Q: What does r2SCAN meta-GGA give for the complex of two manganese atoms replacing two ruthenium atoms in ruthenium [P6_3/mmc] (96-site supercell, pair separation 2.71 Å, ideal site separation 2.71 Å, 4 common host neighbors, antiparallel spins)?
A: The relaxation volume change ΔV_rel on pairing is 0.1 Å³, the largest shift in position of any host atom is 0.02 Å, the q_Bader(Mn) is 0.65 e, the nearest Mn–Ru separation is 2.64 Å and the Mn off-site displacement is 0.01 Å.

Q: What does r2SCAN meta-GGA give for a pair of substitutional Ru and S atoms on the Mo sublattice of molybdenum [Im-3m] (cell with 108 lattice sites, actual separation 3.27 Å, nominal site separation 3.15 Å, 4 mutual host neighbours)?
A: The relaxation volume change ΔV_rel on pairing is -0.5 Å³, the largest shift in position of any host atom is 0.06 Å, the q_Bader(Ru) is -0.83 e, the nearest Ru–Mo separation is 2.67 Å, the Ru off-site displacement is 0.15 Å and the q_Bader(S) is -1.05 e.

Q: What does r2SCAN meta-GGA give for interstitial O paired with W substituting for Al in copper dialuminide [I4/mcm] (θ phase, supercell of 96 sites, pair separation 2.22 Å, no common host neighbour, O coordinated by 3 Al)?
A: The relaxation volume change ΔV_rel on pairing is 2.8 Å³, the largest shift in position of any host atom is 0.22 Å, the nearest W–Cu separation is 2.59 Å, the W off-site displacement is 0.32 Å and the nearest O–Al separation is 1.86 Å.